First-principles data

Compound	Case	Theory	Remark	Result
gas-phase reaction Al(iPr-amd)(CH3)2 → Al(CH3CH(CH2)NC(CH3)NCH(CH3)CH3)(CH3) + CH4	iPr-amd: N,N'-diisopropylacetamidinate	rev-vdW-DF2//PBE0-D3(BJ)	not checked against measurements	reaction enthalpy at 298 K 122.8 kJ/mol
gas-phase reaction BiH2(NEt2) → BiH + HNEt2	-	PBE0-D3(BJ)	not checked against measurements; spin-orbit coupling is treated only roughly	reaction enthalpy at 298 K -25.6 kJ/mol; reaction entropy at 298 K and 1 bar 140 J/(mol K)
gas-phase reaction SiHMe(OEt)2 + H2O → SiH(OH)(OEt)2 + CH4	-	CCSD(T)//PBE0-D3(BJ)	-	reaction enthalpy at 298 K -113.7 kJ/mol
gas-phase abstraction Ir(EtCp)(chd) + CH3 → Ir(cyclo[C(CH2CH2)CHCHCHCH])(chd) + CH4	chd: 1,3-cyclohexadiene	PW6B95-D3(BJ)//ωB97X-D3(BJ)	the same calculation in ωB97M-V missed its lab check on transition metals' reaction enthalpies	reaction enthalpy at 298 K -19.1 kJ/mol
gas-phase reaction Ru(EtCp)2 + NH3 → Ru(EtCp)(NH2) + EtCpH	-	PBE0-D3(BJ)	not checked against measurements	reaction enthalpy at 298 K 294.6 kJ/mol; reaction entropy at 298 K and 1 bar 66 J/(mol K)
gas-phase reaction CHCCHCCF2 → CHCCHCCF + F	-	ωB97M(2)//PBE0-D3(BJ)	not checked against measurements	reaction enthalpy at 298 K 451.9 kJ/mol
gas-phase reaction WOF2 → WF2 + O	-	CCSD(T)//PBE0-D3(BJ)	not checked against measurements; spin-orbit coupling is treated only roughly; a ground state's spin is unsure	reaction enthalpy at 298 K 738.1 kJ/mol
gas-phase addition of CH3OH to WOF4 to form W(CH3O)(OH)F4	-	ωB97M-V//ωB97X-D3(BJ)	not checked against measurements	reaction enthalpy at 298 K -53.0 kJ/mol; Gibbs energy of reaction at 100 °C and 1 bar 2.3 kJ/mol; Gibbs energy of reaction at 200 °C and 1 bar 17.5 kJ/mol; Gibbs energy of reaction at 300 °C and 1 bar 32.5 kJ/mol; Gibbs energy of reaction at 400 °C and 1 bar 47.3 kJ/mol
gas-phase formation of Pt(CH3)F5 and Al(CH3)2F from PtF6 and Al(CH3)3 via ligand exchange	-	PBE0-D3(BJ)//ωB97X-D3(BJ)	not checked against measurements; a species has a lower, rearranged form; strong spin-orbit coupling is left out; a species is a high-lying triplet, not what would really form	reaction enthalpy at 298 K -293.2 kJ/mol
gas-phase formation of Ir(C2H5)(CO)3 and Zn(C2H5)Cl from IrCl(CO)3 and Zn(C2H5)2 via ligand exchange	-	ωB97M-V//ωB97X-D3(BJ)	not checked against measurements	reaction enthalpy at 298 K -45.3 kJ/mol; Gibbs energy of reaction at 100 °C and 1 bar -47.0 kJ/mol; Gibbs energy of reaction at 200 °C and 1 bar -47.5 kJ/mol; Gibbs energy of reaction at 300 °C and 1 bar -47.9 kJ/mol; Gibbs energy of reaction at 400 °C and 1 bar -48.3 kJ/mol
the gas-phase reaction SiF4 + H2S → SiF3(SH) + HF	-	r²SCAN-D4//PBE0-D3(BJ)	not checked against measurements	reaction enthalpy at 298 K 91.0 kJ/mol
the gas-phase reaction Hf(CH3O)(MeCp)2(CH3) + SiH3OH → Hf(OSiH3)(CH3O)(MeCp)(CH3) + MeCpH	second reactant: a molecular model of a lone silanol, in its smallest model; surface modeled: silica; MeCpH: 1-methylcyclopentadiene	r²SCAN-D4//ωB97X-D3(BJ)	not checked against measurements	reaction enthalpy at 298 K -29.4 kJ/mol
gas-phase reaction CH3NHCCH → CHCNH + CH3	-	r²SCAN+rVV10//PBE0-D3(BJ)	-	reaction enthalpy at 298 K 236.1 kJ/mol
gas-phase reaction Mo(CO)5 + SiH3OH → MoH(OSiH3)(CO)5	second reactant: a molecular model of a lone silanol, in its smallest model; surface modeled: silica	PW6B95-D3(BJ)//ωB97X-D3(BJ)	not checked against measurements	reaction enthalpy at 298 K 9.6 kJ/mol
gas-phase reaction Pt(CH3)2(cod) → Pt(cyclo[CH2CH2CHCHCH2CHCHCH])(CH3) + CH4	cod: 1,5-cyclooctadiene	rev-vdW-DF2//PBE0-D3(BJ)	not checked against measurements	reaction enthalpy at 298 K 94.9 kJ/mol
the gas-phase reaction MoH2Cp2 + Si(OH)(OSiH3)3 → MoHCp2(OH) + SiH(OSiH3)3	second reactant: a molecular model of a lone silanol; surface modeled: silica	PW6B95-D3(BJ)//ωB97X-D3(BJ)	not checked against measurements	reaction enthalpy at 298 K 140.3 kJ/mol
gas-phase reaction CH3C(CH3)O → CH3CO + CH3	-	ωB97M(2)//PBE0-D3(BJ)	-	reaction enthalpy at 298 K 355.5 kJ/mol
the gas-phase reaction Ga(OEt)3 + HF → GaF(OEt)2 + EtOH	-	PBE0-D3(BJ)	not checked against measurements	reaction enthalpy at 298 K -23.8 kJ/mol; reaction entropy at 298 K and 1 bar 37 J/(mol K)
gas-phase reaction Al(MeCp) → Al + MeCp	-	CCSD(T)//PBE0-D3(BJ)	not checked against measurements	reaction enthalpy at 298 K 379.5 kJ/mol
gas-phase reaction GaH2(iPr) → GaH + C3H8	-	ωB97M(2)//PBE0-D3(BJ)	not checked against measurements	reaction enthalpy at 298 K 37.1 kJ/mol
gas-phase reaction SiH(CH3)3 → Si(CH3)2 + CH4	-	CCSD(T)//PBE0-D3(BJ)	not checked against measurements	reaction enthalpy at 298 K 218.8 kJ/mol
gas-phase oxidative addition Rh(EtCp) + SiH4 → RhH(EtCp)(SiH3)	-	ωB97M-V//ωB97X-D3(BJ)	this method missed its lab check on transition metals' reaction enthalpies	reaction enthalpy at 298 K -190.3 kJ/mol; Gibbs energy of reaction at 100 °C and 1 bar -127.8 kJ/mol; Gibbs energy of reaction at 200 °C and 1 bar -111.0 kJ/mol; Gibbs energy of reaction at 300 °C and 1 bar -94.4 kJ/mol; Gibbs energy of reaction at 400 °C and 1 bar -77.9 kJ/mol
gas-phase reaction MoOCl4 + Si(OCH3)(OSiH3)3 → MoO(OSi(OSiH3)3)Cl3 + CH3Cl	second reactant: a molecular model of a methoxy group; surface modeled: silica	PBE0-D3(BJ)//ωB97X-D3(BJ)	not checked against measurements; the new group bends back onto the metal, which a surface may not allow	reaction enthalpy at 298 K -56.2 kJ/mol
gas-phase reaction SiMe3(NMe2) + H2O → SiMe3(OH) + HNMe2	-	ωB97M(2)//PBE0-D3(BJ)	not checked against measurements	reaction enthalpy at 298 K -44.4 kJ/mol